DFT results

Compound; Space group; System; Method; Mean distance to the nearest neighbour [Å]; Distance between the film's outermost nuclei [Å]; Shortest distance between two atoms [Å]
SrPtZn; P-62m, No. 189; (10-10)-oriented surface, film thickness 18.8 Å; r²SCAN; 2.809; 18.05; 2.630